* fluorite-type SrF2, (1 1 1) surface plane, 6.6 Å film: r²SCAN mean distance to the closest neighbouring atom 2.481 angstrom, z_max − z_min of the slab's atomic positions 4.951 angstrom, minimum interatomic distance 2.470 angstrom